DFT results

Q: What does DFT (r2SCAN) give for the S_Br defect in SrKBrI2 [No. 63] (16.7% S)?
A: The net spin moment of the cell is 1 μB and the largest spin moment on one atom is 0.784 μB.

Task: estimate the AK13 result for vanadium at the Ti position in TiSr2O3F2 [No. 129] (25% V).
Answer: net spin moment of the cell 1 μB and largest spin moment on one atom 1.008 μB